Simulation summary

alpha-quartz SiO₂ (P3₂21), Mg_Si–Hᵢ, net charge -1 e
functional: r2SCAN
remark: such values missed their lab check
initial-state ΔBE(O 1s) vs. defect-free crystal (single atom at r = 1.2 Å from defect center): -0.18 eV
initial-state ΔBE(O 1s) vs. defect-free crystal (single atom at r = 1.6 Å from defect center): -2.74 eV
initial-state ΔBE(O 1s) vs. defect-free crystal (single atom at r = 2.5 Å from defect center): -2.98 eV
initial-state ΔBE(O 1s) vs. defect-free crystal (single atom at r = 2.6 Å from defect center): -3.02 eV
initial-state ΔBE(Si 2p) vs. defect-free crystal (single atom at r = 2.7 Å from defect center): -0.51 eV
initial-state ΔBE(Si 2p) vs. defect-free crystal (single atom at r = 2.9 Å from defect center): -1.67 eV